Computed values

When the point defect C_i in ordered Ga0.875Al0.125As (F-43m) (chemically ordered alloy) is calculated with r2SCAN, the Q_Bader(C), q = +1 is -1.45 e, the Q_Bader(C), q = 0 is -1.49 e and the Q_Bader(C), q = -1 is -1.49 e.